Relaxed structures from a DFT study of O on N's site next to Ti on Al's site in AlN (P63mc)

They can include metastable forms, forms that only their symmetry keeps from distorting, and reference structures, such as a clean host or a free molecule. Many lattices were held, and may come from another functional. Learned potentials proposed many of the starting structures, and made any amorphous part.

A supercell with the defect (35 Al, 35 N, 1 O and 1 Ti atoms, charge -1, net moment 3 μB), relaxed in r2SCAN:
72
Lattice="-7.7678 -2.6908 -4.9789 7.7678 2.6908 -4.9789 4.6607 -8.0725 4.9789" pbc="T T T"
N -1.609 -1.151 -8.141
N 1.621 -0.941 -8.081
Al 0.003 -1.735 -7.461
N -1.549 -4.481 -5.565
N 1.556 -4.474 -5.576
N 4.662 -4.467 -5.575
N -3.116 -1.803 -5.556
N 0.002 -1.797 -5.551
N 3.108 -1.799 -5.568
N 4.641 0.886 -5.596
Al 1.527 -6.26 -4.963
Al 4.689 -6.265 -5.026
Al -3.107 -3.594 -4.976
Al 0.004 -3.581 -4.976
Al 3.102 -3.591 -4.981
Al -1.554 -0.871 -4.993
Al 1.549 -0.893 -4.985
Al 4.656 -0.893 -4.974
Al 6.217 1.745 -4.993
O 4.951 -5.961 -3.214
N -4.649 -6.298 -3.084
N -1.571 -6.279 -3.075
N 7.738 -6.295 -3.069
N 1.44 -6.215 -3.107
N -3.094 -3.6 -3.082
N -0.004 -3.572 -3.08
N 3.101 -3.601 -3.079
N 6.248 -3.519 -3.079
N -1.568 -0.901 -3.063
N 1.55 -0.897 -3.085
N 4.63 -0.939 -3.077
N 7.801 -0.881 -3.071
Ti 3.281 -7.243 -2.715
Al -3.106 -7.178 -2.489
Al -0.003 -7.171 -2.48
Al 6.142 -7.229 -2.474
Al -4.633 -4.508 -2.49
Al -1.542 -4.482 -2.489
Al 1.533 -4.494 -2.479
Al 7.761 -4.492 -2.49
Al 4.702 -4.349 -2.473
Al -3.128 -1.802 -2.501
Al -0.009 -1.79 -2.502
Al 3.087 -1.806 -2.49
Al 9.322 -1.795 -2.49
Al 6.239 -1.74 -2.489
Al 4.627 0.851 -2.479
N -1.543 -9.872 -0.596
N -0.013 -7.177 -0.575
N 6.221 -7.165 -0.571
N -1.55 -4.47 -0.588
N 1.547 -4.481 -0.58
N 4.669 -4.487 -0.601
N 7.758 -4.488 -0.596
N 0.018 -1.8 -0.617
N 3.111 -1.806 -0.598
N 3.095 -7.162 -0.488
N 10.869 -4.482 -0.535
Al 0 -8.97 0.016
Al -1.548 -6.26 0.004
Al 1.561 -6.285 0.002
Al 4.638 -6.3 0.002
Al 7.773 -6.276 0
Al 0.007 -3.574 0.017
Al 3.103 -3.598 0
Al 6.222 -3.586 0.009
Al 1.553 -0.903 0.001
N 1.543 -6.281 1.923
N 4.662 -6.279 1.93
N 7.759 -6.28 1.904
Al 3.096 -7.179 2.489
Al 6.216 -7.178 2.484

A supercell with the defect (35 Al, 35 N, 1 O and 1 Ti atoms, charge -1, net moment 3 μB), relaxed in HSE06:
72
Lattice="-7.7678 -2.6908 -4.9789 7.7678 2.6908 -4.9789 4.6607 -8.0725 4.9789" pbc="T T T"
N -1.606 -1.149 -8.145
N 1.62 -0.941 -8.087
Al 0.001 -1.731 -7.461
N -1.548 -4.483 -5.566
N 1.558 -4.474 -5.575
N 4.663 -4.455 -5.583
N -3.116 -1.804 -5.556
N 3.107 -1.798 -5.571
N 4.64 0.886 -5.597
N 0.002 -1.799 -5.548
Al 4.696 -6.25 -5.053
Al 1.531 -6.261 -4.96
Al -3.106 -3.595 -4.978
Al 0.005 -3.583 -4.976
Al 3.101 -3.586 -4.983
Al -1.554 -0.874 -4.986
Al 1.548 -0.893 -4.985
Al 4.656 -0.893 -4.976
Al 6.214 1.744 -4.994
O 4.932 -5.971 -3.242
N -4.65 -6.298 -3.088
N -1.571 -6.277 -3.079
N 7.733 -6.296 -3.068
N 1.44 -6.213 -3.107
N -3.095 -3.6 -3.083
N -0.006 -3.57 -3.08
N 3.1 -3.601 -3.081
N 6.246 -3.523 -3.08
N -1.57 -0.903 -3.056
N 1.551 -0.898 -3.084
N 4.63 -0.94 -3.078
N 7.8 -0.882 -3.069
Ti 3.281 -7.241 -2.668
Al -3.105 -7.173 -2.496
Al -0.002 -7.168 -2.481
Al 6.136 -7.232 -2.471
Al -4.635 -4.508 -2.494
Al -1.542 -4.481 -2.49
Al 1.53 -4.494 -2.481
Al 7.759 -4.493 -2.488
Al 4.7 -4.358 -2.483
Al -3.132 -1.803 -2.501
Al -0.009 -1.79 -2.5
Al 3.088 -1.807 -2.493
Al 9.321 -1.794 -2.488
Al 6.238 -1.742 -2.49
Al 4.632 0.852 -2.483
N -1.542 -9.874 -0.597
N -0.014 -7.176 -0.575
N 6.225 -7.165 -0.566
N -1.549 -4.467 -0.588
N 1.546 -4.481 -0.579
N 4.67 -4.492 -0.607
N 7.762 -4.489 -0.595
N 0.019 -1.797 -0.616
N 3.114 -1.809 -0.601
N 3.089 -7.163 -0.458
N 10.881 -4.48 -0.528
Al 0 -8.971 0.016
Al -1.546 -6.256 0.002
Al 1.556 -6.283 0.01
Al 4.639 -6.304 0.004
Al 7.775 -6.276 0.003
Al 0.007 -3.571 0.019
Al 3.104 -3.601 -0.004
Al 6.223 -3.588 0.006
Al 1.558 -0.907 -0.004
N 1.541 -6.28 1.931
N 4.665 -6.277 1.935
N 7.762 -6.279 1.906
Al 3.097 -7.179 2.487
Al 6.219 -7.179 2.481

A supercell with the defect (35 Al, 35 N, 1 O and 1 Ti atoms, charge -1, net moment 3 μB), relaxed in PBEsol:
72
Lattice="-7.7678 -2.6908 -4.9789 7.7678 2.6908 -4.9789 4.6607 -8.0725 4.9789" pbc="T T T"
N -1.607 -1.126 -8.127
N 1.616 -0.935 -8.072
Al 0.006 -1.742 -7.46
N -1.55 -4.48 -5.563
N 1.554 -4.474 -5.579
N 4.663 -4.478 -5.566
N -3.117 -1.802 -5.554
N 0.003 -1.797 -5.553
N 3.108 -1.802 -5.565
N 4.643 0.885 -5.595
Al 1.529 -6.257 -4.965
Al 4.676 -6.277 -5.003
Al -3.108 -3.593 -4.974
Al 0.004 -3.582 -4.976
Al 3.103 -3.598 -4.977
Al -1.553 -0.865 -5.01
Al 1.55 -0.892 -4.986
Al 4.657 -0.895 -4.974
Al 6.221 1.744 -4.996
O 4.957 -5.977 -3.174
N -4.649 -6.297 -3.079
N -1.571 -6.282 -3.071
N 7.745 -6.295 -3.068
N 1.444 -6.221 -3.102
N -3.092 -3.6 -3.079
N -0.002 -3.573 -3.08
N 3.101 -3.6 -3.075
N 6.248 -3.519 -3.076
N -1.565 -0.895 -3.077
N 1.551 -0.895 -3.085
N 4.632 -0.935 -3.076
N 7.8 -0.878 -3.072
Ti 3.249 -7.236 -2.764
Al -3.107 -7.183 -2.484
Al -0.007 -7.174 -2.475
Al 6.165 -7.223 -2.472
Al -4.631 -4.508 -2.486
Al -1.539 -4.484 -2.488
Al 1.537 -4.494 -2.475
Al 7.763 -4.49 -2.494
Al 4.699 -4.348 -2.461
Al -3.121 -1.8 -2.505
Al -0.009 -1.788 -2.507
Al 3.086 -1.804 -2.488
Al 9.323 -1.797 -2.495
Al 6.238 -1.738 -2.487
Al 4.624 0.854 -2.475
N -1.546 -9.868 -0.593
N -0.012 -7.177 -0.572
N 3.103 -7.16 -0.554
N 6.218 -7.164 -0.574
N -1.55 -4.473 -0.586
N 1.549 -4.48 -0.577
N 4.669 -4.483 -0.59
N 7.759 -4.486 -0.597
N 0.018 -1.803 -0.62
N 3.107 -1.801 -0.593
N 10.859 -4.492 -0.541
Al -0.001 -8.97 0.016
Al -1.549 -6.264 0.007
Al 1.569 -6.287 -0.014
Al 4.635 -6.297 -0.003
Al 7.775 -6.274 0
Al 0.006 -3.576 0.014
Al 3.103 -3.594 0.005
Al 6.223 -3.585 0.012
Al 1.546 -0.898 0.005
N 1.548 -6.283 1.911
N 4.655 -6.283 1.924
N 7.757 -6.28 1.904
Al 3.093 -7.182 2.495
Al 6.211 -7.177 2.485

A supercell with the defect (35 Al, 35 N, 1 O and 1 Ti atoms, charge -1, net moment 3 μB), relaxed in RPBE:
72
Lattice="-7.7678 -2.6908 -4.9789 7.7678 2.6908 -4.9789 4.6607 -8.0725 4.9789" pbc="T T T"
N -1.612 -1.139 -8.135
N 1.623 -0.94 -8.074
Al 0.006 -1.735 -7.461
N -1.55 -4.48 -5.563
N 1.554 -4.475 -5.578
N 4.662 -4.477 -5.567
N -3.117 -1.802 -5.555
N 0.002 -1.797 -5.553
N 3.109 -1.803 -5.564
N 4.642 0.884 -5.597
Al 1.528 -6.259 -4.964
Al 4.677 -6.279 -5.008
Al -3.108 -3.593 -4.975
Al 0.004 -3.582 -4.976
Al 3.103 -3.597 -4.977
Al -1.553 -0.866 -5.008
Al 1.55 -0.893 -4.987
Al 4.657 -0.894 -4.974
Al 6.22 1.744 -4.999
O 4.963 -5.964 -3.18
N -4.648 -6.299 -3.08
N -1.572 -6.281 -3.07
N 7.743 -6.296 -3.067
N 1.444 -6.222 -3.1
N -3.092 -3.601 -3.08
N -0.003 -3.573 -3.08
N 3.099 -3.601 -3.074
N 6.251 -3.514 -3.076
N -1.566 -0.897 -3.076
N 1.55 -0.895 -3.086
N 4.63 -0.938 -3.076
N 7.802 -0.876 -3.07
Ti 3.266 -7.24 -2.749
Al -3.107 -7.184 -2.485
Al -0.007 -7.174 -2.476
Al 6.158 -7.229 -2.472
Al -4.628 -4.511 -2.486
Al -1.539 -4.484 -2.488
Al 1.535 -4.494 -2.476
Al 7.762 -4.492 -2.493
Al 4.701 -4.339 -2.461
Al -3.123 -1.801 -2.506
Al -0.01 -1.788 -2.508
Al 3.084 -1.805 -2.488
Al 9.322 -1.797 -2.493
Al 6.24 -1.734 -2.487
Al 4.621 0.852 -2.476
N -1.544 -9.869 -0.595
N -0.013 -7.178 -0.573
N 6.22 -7.164 -0.572
N -1.55 -4.472 -0.586
N 1.548 -4.48 -0.578
N 4.668 -4.483 -0.591
N 7.758 -4.486 -0.597
N 0.018 -1.802 -0.621
N 3.107 -1.802 -0.594
N 3.1 -7.157 -0.536
N 10.858 -4.491 -0.547
Al -0.001 -8.97 0.017
Al -1.55 -6.263 0.006
Al 1.565 -6.285 -0.009
Al 4.637 -6.297 -0.002
Al 7.775 -6.274 -0.001
Al 0.006 -3.575 0.015
Al 3.102 -3.595 0.005
Al 6.223 -3.584 0.012
Al 1.546 -0.898 0.004
N 1.546 -6.282 1.913
N 4.657 -6.283 1.924
N 7.757 -6.279 1.903
Al 3.093 -7.181 2.489
Al 6.212 -7.178 2.484
